rev-vdW-DF2 run on cyclic CH2CH2CH2CH2CH2 adsorbed on Al-terminated NiAl(100) finished: largest C-C bond length inside the adsorbate = 1.55 Å
rev-vdW-DF2 run on Zr(CH3C(CH2)CH3)I3 adsorbed on Al-terminated D023-ZrAl3(110) finished: largest C-C bond length inside the adsorbate = 1.54 Å, r_max(Zr–I), adsorbate-internal bonds = 2.97 Å
rev-vdW-DF2 run on Hf(CH3OH)(MeCp)2(NH2) adsorbed on Hf/N-terminated HfN(100) (remark: some starts fell apart, so it may be short-lived) finished: largest C-C bond length inside the adsorbate = 1.50 Å, r_max(Hf–C), adsorbate-internal bonds = 2.68 Å, adsorbate Hf–O bond length = 2.42 Å, adsorbate C–O bond length = 1.46 Å, adsorbate Hf–N bond length = 2.22 Å